{"compound": "an extra O atom in amorphous WN", "system": "in one cell, at the most stable site, with nearby atoms W 1.96, W 1.99, W 2.02 Å away", "method": "r2SCAN", "remark": "a most stable site has a host atom moved to another place, and a lower one may have been missed; a learned potential made the glass", "O vib. freq. (lowest of 3, fixed host) [1/cm]": 330, "frequency of the second-lowest of the three oxygen vibrational modes with the host held fixed [1/cm]": 575, "O vibrational frequency (frozen host, highest of three modes) [1/cm]": 720}
{"compound": "an extra O atom in amorphous NbN", "system": "in one cell, at the highest saddle of the easiest endless path, with nearby atoms Nb 1.97, Nb 2.06, Nb 2.10, Nb 2.35 Å away", "method": "r2SCAN", "remark": "a learned potential made the glass; no mode is imaginary here, as the unstable one also moves the host", "O vib. freq. (lowest of 3, fixed host) [1/cm]": 165, "frequency of the second-lowest of the three oxygen vibrational modes with the host held fixed [1/cm]": 500, "O vibrational frequency (frozen host, highest of three modes) [1/cm]": 757}
{"compound": "one additional O atom incorporated in an amorphous Ni55W45 matrix", "system": "single supercell, most stable site, W neighbour distances 2.06, 2.19, 2.21, 2.23, 2.46 Å", "method": "r2SCAN", "remark": "a most stable site has a host atom moved to another place, and a lower one may have been missed; a learned potential made the glass", "O vib. freq. (lowest of 3, fixed host) [1/cm]": 277, "frequency of the second-lowest of the three oxygen vibrational modes with the host held fixed [1/cm]": 286, "O vibrational frequency (frozen host, highest of three modes) [1/cm]": 469}